First-principles data

Crystal & System & Method & Remark & Result \\
\hline
interfacial Zn at coincident Cu(111)/w-AlN(000$\bar{1}$) (N-terminated) & 0.72 nm² of interface per solute atom, surface cell ratio 13:9, relative rotation 13.9°, residual AlN strain -2.2% / -2.2% & RPBE & not checked against measurements; an idealized interface, with no sites tried inside the AlN; the cell's two interfaces act on each other across the thin layer & energy change on moving the solute from a substitutional site in bulk Cu to the most stable segregation site -0.51 eV \\
S at the Σ5 (001) twist grain boundary in fcc Cu & substituting for Cu 1.1 Å from the boundary plane, one solute atom per 0.64 nm² & DFT-r2SCAN & this method missed its lab check & impurity segregation energy with respect to the substitutional position in bulk Cu (negative = attractive) -0.70 eV \\
Ar at the coincidence interface of Cu(111) with Ru(0001) & substituting on the most compressed Cu site, one solute atom per 0.72 nm², matched at 13:12 surface cells, rotated by 16.1°, Ru strained by -2.7% and -2.7% & DFT-r2SCAN & not checked against measurements; an idealized interface, with no sites tried inside the Ru & impurity segregation energy with respect to the substitutional position in bulk Cu (negative = attractive) 0.15 eV \\
Hf at the coincidence interface of Cu(111) with O-terminated α-quartz SiO2(0001) & substituting on the most compressed Cu site, one solute atom per 0.66 nm², matched at 4:1 surface cells, rotated by 0°, SiO2 strained by 2.8% and 2.8% & DFT-r2SCAN & not checked against measurements; an idealized interface, with no sites tried inside the SiO2; may depend strongly on the coverage & impurity segregation energy with respect to the substitutional position in bulk Cu (negative = attractive) -0.12 eV \\
iron at the coincidence interface joining Cu(111) to bcc Ta(110) & on the Cu site 1.2 Å from the interface, 1 solute atom per 0.78 nm², 14:10 surface cell match, 10.2° rotation, Ta strained by 3.1% and -2.7% & DFT-r2SCAN & not checked against measurements; an idealized interface, with no sites tried inside the Ta & impurity segregation energy with respect to the substitutional position in bulk Cu (negative = attractive) -0.32 eV \\
Ni-segregated Cu(111)/3C-SiC($\bar{1}$$\bar{1}$$\bar{1}$) coincidence interface, C-terminated & solute on an Cu site, 0.9 Å from the interface, 0.72 nm²/solute, 13:9 matched surface cells, rotated 13.9°, SiC strained by -1.4%/-1.4% & DFT-r2SCAN & not checked against measurements; an idealized interface, with no sites tried inside the SiC & impurity segregation energy with respect to the substitutional position in bulk Cu (negative = attractive) 0.03 eV \\
Zr at the Ta-terminated Cu(111)/B1-TaN(111) coincidence interface & solute on an Cu site, 1.1 Å from the interface, 0.72 nm²/solute, 13:9 matched surface cells, rotated 13.9°, TaN strained by -2.3%/-2.3% & DFT-r2SCAN & not checked against measurements; an idealized interface, with no sites tried inside the TaN; the partner has distorted & impurity segregation energy with respect to the substitutional position in bulk Cu (negative = attractive) -0.33 eV \\